Simulation summary

We ran LDA on polar orthorhombic (Pca21) ZrO2 with Sr on 6.25% of the cation sites and compensating vacancies on 3.12% of the O sites ((001) film at -2% biaxial strain, one quasi-random Zr30Sr2O62 cell) (remark: not checked against measurements) and found that its a is 5.129 Å, its b-axis lattice parameter is 4.921 Å and its c-axis lattice parameter is 5.156 Å.
We ran PBEsol on In-doped wurtzite AlN with In on 16.7% of cation sites (zero external stress, random alloy modelled by one Al40In8N48 SQS) (remark: not checked against measurements) and found that its a is 3.179 Å and its c-axis lattice parameter is 5.113 Å.
When δ′-niobium nitride (P63/mmc) is calculated with RPBE, the lattice constant a is 2.997 Å and the c-axis lattice parameter is 5.596 Å. As measured, it has a = 2.967, c = 5.547 Å (δ', anti-NiAs type).
We ran r2SCAN on wurtzite AlN with Zn on 8.33% of the cation sites and Si on 8.33% of the cation sites ((0001) film at -2% biaxial strain, one quasi-random Al40Zn4Si4N48 cell) (remark: not checked against measurements) and found that its a is 3.043 Å and its c-axis lattice parameter is 5.048 Å.
We ran r2SCAN+rVV10 on Ce-doped polar orthorhombic ZrO2 (Pca2₁) with Ce on 9.38% of cation sites (zero external stress, random alloy modelled by one Zr29Ce3O64 SQS) and found that its a is 5.297 Å, its b-axis lattice parameter is 5.100 Å and its c-axis lattice parameter is 5.127 Å.
When polar orthorhombic HfO2 (space group Pca2_1) with 6.25% of the cations replaced by La and 6.25% by Nb ((001)-oriented film at 0% biaxial strain, single Hf28La2Nb2O64 special quasirandom structure) is calculated with r2SCAN+rVV10 (remark: not checked against measurements), the a is 5.257 Å, the b-axis lattice parameter is 5.058 Å and the c-axis lattice parameter is 5.081 Å.
When wurtzite-type Zn0.67Mg0.33O containing Sn at 4.17% of cation sites and charge-balancing cation vacancies at 4.17% of cation sites (zero external stress, random alloy modelled by one Zn28Mg16Sn2O48 SQS) is calculated with r2SCAN+rVV10 (remark: not checked against measurements), the a is 3.292 Å and the c-axis lattice parameter is 4.975 Å.
When AlN with 41.7% cation-site Sc doping in the layered-hexagonal (h-BN-type) phase, layers held planar (pinned to the wurtzite polymorph's (0001) surface mesh, biaxial in-plane strain of +1%, cation disorder from a single Al28Sc20N48 SQS) is calculated with LDA (remark: not checked against measurements), the a is 3.335 Å and the c-axis lattice parameter is 4.358 Å.